Calculated properties

r2SCAN shifted to the HSE06 gap run on Cs3TeO3F3 in R3, #146 finished: zero-frequency electronic refractive index = 1.62, high-frequency dielectric constant = 2.63, refractive index at a wavelength of 589 nm = 1.64, zero-frequency electronic birefringence Δn(0) = 0.011, birefringence at a wavelength of 589 nm = 0.011, Abbe's number = 50
r2SCAN+rVV10 shifted to the HSE06 gap run on cesium gallium plutonium chloride CsGaPu2Cl8 in P2/m, #10 finished: zero-frequency electronic refractive index = 1.81, high-frequency dielectric constant = 3.28, refractive index at a wavelength of 589 nm = 1.84, zero-frequency electronic birefringence Δn(0) = 0.018, birefringence at a wavelength of 589 nm = 0.020, Abbe's number = 36